## hexagonal caesium manganese fluoride
r2SCAN+U results
heat of formation: -3.02 eV/atom

## ScMg2Cu3 [P4/mmm]
r2SCAN results
Mg quadrupolar coupling magnitude: 0.919 MHz
highest nuclear quadrupole resonance frequency of magnesium: 0.276 MHz

## Ti3RhPtIn3 [P-6]
r2SCAN results
avg. Bader charge (Ti): 1.35 e
avg. Bader charge (Rh): -1.56 e
avg. Bader charge (Pt): -1.67 e
avg. Bader charge (In): -0.28 e

## TiFeAs [P-62m]
r2SCAN results
avg. Bader charge (Ti): 1.37 e
avg. Bader charge (Fe): -0.01 e
avg. Bader charge (As): -1.36 e

## Ca2Au3Sb [Pmm2]
r2SCAN results
avg. Bader charge (Ca): 1.45 e
avg. Bader charge (Au): -0.84 e
avg. Bader charge (Sb): -0.37 e

## Y3Ni3Si [C2/m]
r2SCAN results
unscreened free-electron (Drude) plasma energy: 2.94 eV
minimum Drude plasma frequency over polarization directions: 1.96 eV
energy of the lowest-lying plasmon: 14.14 eV
plasmonic quality factor −ε_1/ε_2 at 633 nm: 0.17
total solar absorptance of an opaque surface: 41 %
T_lum (film thickness 10 nm): 28 %

## KNaS2O7 [P-1]
r2SCAN results
24 component of the elastic stiffness tensor in Voigt notation: 2.4 GPa
25 component of the elastic stiffness tensor in Voigt notation: 2.3 GPa
26 component of the elastic stiffness tensor in Voigt notation: -2.0 GPa
34 component of the elastic stiffness tensor in Voigt notation: 4.8 GPa
35 component of the elastic stiffness tensor in Voigt notation: -4.7 GPa
36 component of the elastic stiffness tensor in Voigt notation: -0.1 GPa

## Sr4Pt3Ge [Pmm2]
r2SCAN results
wavelength of the reflectance dip: 410 nm
reflectance R(λ_dip): 37 %

## Y4AuO7 [C2/m]
r2SCAN results
interband ε_2 at 3 eV: 1.0
interband ε_2 at 5 eV: 1.6

## Sr3NiIn3Ge2 [P-62m]
r2SCAN results
avg. Bader charge (Sr): 1.32 e
avg. Bader charge (Ni): -0.74 e
avg. Bader charge (In): -0.18 e
avg. Bader charge (Ge): -1.34 e

## MnNiP [P-62m]
r2SCAN results
EFG V_zz (Mn): -3.57 ×10²¹ V/m²
EFG asymmetry (Mn): 0.02
Mn quadrupolar coupling magnitude: 28.5 MHz
highest nuclear quadrupole resonance frequency of manganese: 8.55 MHz
EFG V_zz (Ni): -1.31 ×10²¹ V/m²
EFG asymmetry (Ni): 0.05

## Ba3Au2Zn4 [C2/m]
r2SCAN results
44 component of the elastic stiffness tensor in Voigt notation: 10.0 GPa
55 component of the elastic stiffness tensor in Voigt notation: 12.7 GPa
66 component of the elastic stiffness tensor in Voigt notation: 9.5 GPa
15 component of the elastic stiffness tensor in Voigt notation: -5.1 GPa
25 component of the elastic stiffness tensor in Voigt notation: -6.3 GPa
35 component of the elastic stiffness tensor in Voigt notation: -5.5 GPa

## WS8Cl6 [P-1]
r2SCAN+rVV10 shifted to the HSE06 gap results
RI (long-wavelength limit): 2.48
high-frequency dielectric constant ε_∞: 6.17
index of refraction at 589 nm: 2.43
zero-frequency electronic birefringence Δn(0): 0.188
birefringence at 589 nm: 0.271
absorption threshold for vertical transitions at α = 1 μm⁻¹: 1.18 eV

## MgGeSb2 [I-42d]
HSE06 results
calculated E_gap: 1.00 eV

## Na6SnO5 [I4mm]
r2SCAN results
hole eff. mass (ab plane): 3.3 mₑ
hole mass parallel to the c-axis: 9.6 mₑ

## Sr3ScIn4 [P4/mmm]
r2SCAN results
interband ε_2 at 3 eV: 7.9
interband ε_2 at 5 eV: 4.8